Calculated properties

KNa2SbCl6 (P4/m) by PBE+D3(BJ) -> enthalpy of formation -1.44 eV per atom
ordered Ta0.5Nb0.5N (P-6) by DFT-PBE (remark: doubtful) -> density of states N(E) averaged over approximately E_F ± 0.4 eV 0.129 states/eV per atom
TiN (titanium mononitride) by WC -> density of states N(E) averaged over approximately E_F ± 0.2 eV 0.407 states/eV per atom, average Fermi velocity 7.268 10⁵ m/s
ordered Ge0.25Si0.75O2 (C2), at p = 9 GPa by DFT-PBEsol -> V/N 11.0 A^3/atom